First-principles data

With r2SCAN+rVV10, we obtain for Sr:Hf₀.₅Zr₀.₅O₂, monoclinic P21/c, with Sr on 3.12% of cation sites, compensating V_O on 1.56% and uncompensated V_O on 3.12% of O sites (cell and ions relaxed to zero stress, single Zr₁₆Hf₁₅SrO₆₁ SQS cell) an effective coordination number (ECN) of Sr of 5.1, a d_mean(Sr), bond length of 2.450 Å, an effective coordination number (ECN) of Hf of 6.5, a d_mean(Hf), bond length of 2.121 Å, an effective coordination number (ECN) of Zr of 6.4 and a d_mean(Zr), bond length of 2.138 Å.

Calculations on rock-salt SrO with 2 Ba for Sr in 16 formula units (one quasi-random cell, stress-free, space group Fmmm) with r2SCAN+rVV10 (remark: not checked against measurements) yield an ECN of Sr of 6, a maximum deviation of strontium from its ideal crystallographic position of 0.04 Å and a maximum deviation of oxygen from its ideal crystallographic position of 0.12 Å.